{"compound": "half-Heusler ZrRhSb", "system": "substitutional lead impurity at the antimony site, x_Pb = 25%", "method": "LAK", "remark": "doubtful", "net spin moment of the cell [μB]": 0.438, "largest spin moment on one atom [μB]": 0.087}
{"compound": "monoclinic Al5N4As", "space_group": "Cm", "system": "substitutional silicon impurity at the aluminum site (next to 4 N), 1 in every 15 substituted", "method": "PET-MAD-S 1.6 (machine-learned potential)", "substitution energy [eV]": 1.85}
{"compound": "HfTi3P2", "space_group": "I4mm", "system": "neutral P vacancy (next to 4 Hf and 5 Ti), 30-atom cell, from the pure elements", "method": "SevenNet-l3i5 (machine-learned potential)", "formation energy [eV]": 4.29}
{"compound": "MgRh2BiO6", "space_group": "R3", "system": "neutral Rh-on-Bi antisite, 40-atom cell", "method": "HSEsol", "remark": "doubtful: the average over energy may be far from the value at the Fermi level itself, and can even change the other way", "density of states within about 0.4 eV of the Fermi level [states/eV per atom]": 0.186}
{"compound": "tetragonal V5Si3", "space_group": "I4/mcm", "system": "(101) facet, 10.4 Å thick film", "method": "HSE06", "density of states within about 0.2 eV of the Fermi level [states/eV per atom]": 0.404}
{"compound": "tetragonal Mn2FeSi", "space_group": "I4/mmm", "system": "substitutional arsenic impurity at the silicon site, 1 in every 8 substituted", "method": "PBEsol+DMFT", "largest lasting moment of a d shell in the paramagnet [μB]": 2.523, "largest instantaneous moment of a d shell [μB]": 2.910}
{"compound": "tetragonal V3Cr5", "space_group": "P4/mmm", "system": "(110) facet, 4.0 Å thick film", "method": "HSE06", "remark": "doubtful: it includes the strain energy of another functional's geometry", "surface energy [J/m2]": 3.48}
{"compound": "D019 MoIr3", "system": "substitutional tantalum impurity at the molybdenum site, 1 in every 6 substituted", "method": "r2SCAN", "substitution energy [eV]": -1.49}